{"formula": "MoP", "sg": "P-6m2", "case": "vacancy-mediated Cr diffusion, Mo-site species + V_Mo pair, chemical-potential range cut off by elemental precipitation or spontaneous vacancies, stability against other compounds not imposed", "xc": "optB86b-vdW on r2SCAN geometries", "remark": "the same calculation in r2SCAN missed its lab check; diffusion in real samples may be far faster", "activation energy for diffusion including vacancy formation in the molybdenum-rich limit [eV]": 6.14, "activation energy for diffusion including vacancy formation in the phosphorus-rich limit [eV]": 4.77}
{"formula": "ordered Ga0.75Al0.25P", "sg": "P-43m", "case": "Ca-for-Al substitution (Ca_Al), chemically ordered alloy", "xc": "DD-RSH-CAM", "minimum Ca–P interatomic distance in charge state 0 [angstrom]": 2.66, "Δr(Ca) from the lattice site, q = 0 [angstrom]": 0.35, "minimum Ca–P interatomic distance in charge state -1 [angstrom]": 2.64, "Δr(Ca) from the lattice site, q = -1 [angstrom]": 0.04}
{"formula": "rhombohedral BaTiO3", "sg": "R3m", "case": "Mn-for-Ti substitution (Mn_Ti), under the most favourable growth conditions for the dopant, Δμ_Mn = -0.92 eV and Δμ_Ti = -4.63 eV relative to the elemental phases", "xc": "r2SCAN with HSE06 band edges", "remark": "not converged with the cell's size; not checked against measurements", "formation energy at the VBM for charge state +3 [eV]": -1.42}
{"formula": "ferroelectric orthorhombic HfO2", "case": "vacancy–Sr complex (v_O–Sr_Hf), charge +1, spin 1/2, on the O site with 3 Hf at a mean 2.10 Å, about C1 symmetry, nucleus: Hf with 7 O at 2.07 to 2.23 Å, 2.07 Å from the atom with the most spin", "xc": "hybrid DFT (HSE06)", "remark": "this charge is never the stable one; the electron may be partly the host's own; the isotropic part lacks core polarization", "¹⁷⁷Hf A-tensor eigenvalue of smallest magnitude [MHz]": -11.5, "intermediate-magnitude principal value of the ¹⁷⁷Hf hyperfine tensor [MHz]": -12.6, "¹⁷⁷Hf A-tensor eigenvalue of largest magnitude [MHz]": -14.1}
{"formula": "the reaction WOF4* → WOF3* + F* on Si-terminated tetragonal WSi2(112) precovered with 12.1 O per nm²", "case": "1.24 nm² cell", "xc": "harmonic transition-state theory on r2SCAN+rVV10//rev-vdW-DF2", "remark": "the same calculation in rev-vdW-DF2 missed its lab check on clean surfaces' barriers; the barrier may be too high, as the path starts above the reactants' lowest state; the surface itself rearranges; the layer rearranges into a higher form than its reference, and a lower one may exist; may include a further rebuilding of the surface; DFT didn't follow the whole path; an earlier saddle may be higher", "log10 of the unblocked reaction probability per gas-surface encounter at 300 °C (no blocking by the layer)": 0.0}
{"formula": "W", "sg": "Im-3m", "case": "adsorbed atomic Cl on the (110) surface, unreconstructed, with the step along [1-11], on the vicinal (5 4 -1) surface with terraces 11.6 Å wide, one Cl per 8.2 Å of step", "xc": "r2SCAN+rVV10 on rescaled PBEsol geometries", "remark": "this method missed its lab check", "step-edge binding energy Eb (most favourable terrace site to most favourable step site, positive for attraction to the step) [eV]": 0.67, "step energy change Δβ per unit length (Cl moved from terrace to step) [meV/Å]": -81, "base-10 logarithm of the occupation of the most favourable step site relative to the most favourable terrace site (dilute Boltzmann approximation, 25 °C)": 11.2, "base-10 logarithm of the occupation of the most favourable step site relative to the most favourable terrace site (dilute Boltzmann approximation, 200 °C)": 7.1, "base-10 logarithm of the occupation of the most favourable step site relative to the most favourable terrace site (dilute Boltzmann approximation, 400 °C)": 5.0}
{"formula": "reactant complex of the gas-phase oxidative addition NbHCp2 + N2H4 → NbH(NH2)2Cp2", "case": "total spin 1", "xc": "r2SCAN-D4//ωB97X-D3(BJ)", "remark": "not checked against measurements", "enthalpy change from the free reactants at 298 K [kJ mol⁻¹]": -18.5}
{"formula": "isolated Os adatom on the bare TiN(100) surface", "xc": "r2SCAN+rVV10", "remark": "this method missed its lab check on barriers", "hopping diffusion barrier E_hop along the lowest-barrier direction [eV]": 0.651}
{"formula": "non-crystalline In–Ga–Zn oxide with [In]:[Ga]:[Zn] = 2:1:3", "case": "O atom (neighbours Zn at 1.94 Å (which has 3 O), Zn at 1.97 Å (3 O), Zn at 2.01 Å (4 O), Zn at 2.06 Å (4 O); 3.24 Å from the defect) at an O vacancy (charge 0; the missing O was bonded to 2 In and 2 Zn; nearest metals In at 1.3 Å, Zn at 2.1 Å, In at 2.4 Å, Zn at 3.1 Å and Zn at 3.1 Å)", "xc": "DFT (r2SCAN)", "remark": "not checked against measurements; a learned potential made the glass; with the core hole its sign may differ", "O 1s binding energy shift without final-state effects, relative to the O average in the defect-free film [eV]": 0.56, "ΔEB(O 1s, initial state) with respect to the same site in the defect-free cell [eV]": 0.22}
{"formula": "SiO2 (amorphous, free surface OH: 1.4 nm⁻²)", "case": "etch step (*O)2SiF2 + Cl2(g) → (*O)SiClF2 + *OCl (Cl2 breaking the Si-O back bond; once the site has reacted with 1 HF), reacting Si: initial d(Si-F) = 1.58, 1.58 Å, d(Si-O) = 1.59, 1.61 Å, 1.61 Å bond broken, 1.45 nm² supercell", "xc": "RPBE//r2SCAN+rVV10", "remark": "not checked against measurements; one patch of a glass that a learned potential made; one site of one small amorphous model; the surface is metastable, as it has a lower form", "reactant adsorption energy (negative if bound) [eV]": 0.20}
{"formula": "amorphous InGaZnO4 with 6.9 OH/nm²", "case": "band of the Al-O stretch of OH bonded to Al (mixed with the skeletal bend at Ga bonded to five O; the lower in wavenumber of 2 such; one mode per cell) at the reacting site after the step O-AlMe(OiPr)* + H2O → O-Al(OH)(OiPr)* + CH4 (earlier: AlMe2(OiPr) monomer binds at O-H and loses Me as CH4), 1.2 nm² supercell", "xc": "rev-vdW-DF2", "remark": "such values missed their lab check in r2SCAN+rVV10; one small patch, and a learned potential made the glass; the product may have lower forms", "harmonic wavenumber [cm⁻¹]": 763}
{"formula": "the gas-phase ligand exchange MoI4 + Zn(C2H5)2 → Mo(C2H5)I3 + Zn(C2H5)I", "xc": "transition-state theory with Eckart tunneling on PW6B95-D3(BJ)//ωB97X-D3(BJ)", "remark": "not checked against measurements; overstated, as the saddle lies below the reactants", "log10(k∞/cm³ molecule⁻¹ s⁻¹) at 100 °C": -13.1, "log10(k∞/cm³ molecule⁻¹ s⁻¹) at 200 °C": -13.7, "log10(k∞/cm³ molecule⁻¹ s⁻¹) at 300 °C": -14.0, "log10(k∞/cm³ molecule⁻¹ s⁻¹) at 400 °C": -14.2}
{"formula": "3C-SiC", "sg": "F-43m", "case": "B on Si's site next to B on Si's site, 3C polytype, charge 0, Cs symmetry, local vibrational mode: the 3rd highest of 4, mostly of atoms other than the defect's B and B, in a phonon gap", "xc": "PBEsol at r2SCAN's lattice", "remark": "its lab check passed, but had no case like this", "harmonic wavenumber [cm⁻¹]": 674}
{"formula": "elementary step Si2H6* → SiH3SiH2* + H* on Si-covered Mo(321) with 5.4 preadsorbed Si atoms per nm²", "case": "1.11 nm² surface supercell", "xc": "RPBE//rev-vdW-DF2", "remark": "an adsorbate has partly split; it may split as it lands", "Ea from the adsorbed reactant [eV]": 0.18}
{"formula": "the reaction HCHO* → CH2* + O* on Ir(111) precovered with 2.5 Me-amd per nm²", "case": "1.61 nm² cell, Me-amd: N,N'-dimethylacetamidinate", "xc": "harmonic transition-state theory on r2SCAN+rVV10//rev-vdW-DF2", "remark": "the same calculation in rev-vdW-DF2 missed its lab check on clean surfaces' barriers; any barrier to entering the layer is left out", "log10 of the unblocked reaction probability per gas-surface encounter at 300 °C (no blocking by the layer)": -2.6}
{"formula": "Mo2C", "sg": "Pbcn", "case": "V migration by the vacancy mechanism, on Mo's site, paired with a vacancy of Mo, axes a < c < b, rich limits set by the pure elements or spontaneous vacancies, ignoring other compounds", "xc": "optB86b-vdW on r2SCAN geometries", "remark": "the same calculation in r2SCAN missed its lab check; a structure wasn't relaxed in its final electronic state; diffusion in real samples may be far faster", "activation energy for diffusion including vacancy formation in the molybdenum-rich limit [eV]": 5.29, "activation energy for diffusion including vacancy formation in the carbon-rich limit [eV]": 5.01}